DFT results

According to ωB97M-V//ωB97X-D3(BJ), gaseous C(OH) (name: hydroxocarbon) (remark: not checked against measurements) has a vertical IE of 8.50 eV and an adiabatic IE of 7.91 eV.
According to CCSD(T)//ωB97X-D3(BJ), gaseous AsH2Cl (name: chloroarsine) has a vertical IE of 10.33 eV.